First-principles data

Q: What does r²SCAN+rVV10 give for a free-standing (100) slab of nonpolar orthorhombic (Pbcn) ZrO2 with 6 cation layers (indexing cell 5.0 Å × 5.6 Å × 5.2 Å, O-to-NH substitution density of 1 per 29 Å² per side) (remark: not checked against measurements; the Pbcn crystal isn't quite a minimum; it may have no barrier to the lower form; only metastable)?
A: The mean bond length of N bound to 4 cations (at the surface) is 2.17 Å, the mean Bader charge of N bound to 4 cations (at the surface) is -1.71 e, the mean bond length of O bound to 2 cations (at the surface) is 2.01 Å, the mean Bader charge of O bound to 2 cations (at the surface) is -1.26 e, the mean bond length of O bound to 3 cations (at the surface) is 2.14 Å and the mean Bader charge of O bound to 3 cations (at the surface) is -1.36 e.